formula; symmetry; system; theory; result; experiment
calcite CaCO3; R-3c, no. 167; at 16 GPa; HSE06+BSE; "binding energy of the first direct exciton 2.850 eV; lowest bright exciton energy 6.185 eV; n_BSE(589 nm) 1.766"; CaCO3 (R-3c) at ambient pressure: refractive index 1.59 (293 K)
Mg5ZnO6; P-3m1; -; HSE06+BSE; "binding energy of the first direct exciton 0.684 eV; n_BSE(589 nm) 1.889"; -
fergusonite YNbO4; C2/c; -; HSE06+BSE; "binding energy of the first direct exciton 0.879 eV; lowest bright exciton energy 4.853 eV; n_BSE(589 nm) 2.214"; -
SrGeSn2O6; Imm2, no. 44; -; HSE06+BSE; "binding energy of the first direct exciton 0.590 eV; lowest bright exciton energy 2.842 eV; n_BSE(589 nm) 2.263"; -